First-principles data

| Compound | System | Method | Remark | Overall reaction energy per atom removed [eV] |
|---|---|---|---|---|
| bixbyite-structure Y₂O₃(111) fluorinated to 3.1 F per nm² | reaction Y* + 3 F* + 2 SiI4(g) → Y vacancy + YFI2(g) + 2 SiFI3(g) at a top Y atom (originally bonded to 3 O and 3 F), 1.94 nm² cell | r²SCAN+rVV10 | this method missed its lab check on which materials etch | 7.70 |